Simulation summary

[r²SCAN+rVV10] ZnNa₆O₄ (P6₃mc, #186): ΔE_f = -1.49 eV atom⁻¹
[HSE06] CaGa₂O₄ (monocalcium gallate) (Fd3̄m, #227): ΔE_f = -2.22 eV atom⁻¹